Computed values

- Mo7Mn (Im-3m): r²SCAN site magnetic moment (max.) 3.22 Bohr magnetons, magnetization 0.22 T, Fermi-level spin polarization magnitude 2 %, energy of the lowest non-ferromagnetic order relative to the ferromagnetic state 147.3 meV per magnetic atom
- Al2 C1 N2 Si1 (P63mc, No. 186): r2SCANh V/N 10.3 Å^3/atom